At the GGA-PBEsol level, CuPbRh₂ (space group Fm3̄m) (remark: without LO-TO splitting) shows an ω_max(Γ) of 189 1/cm.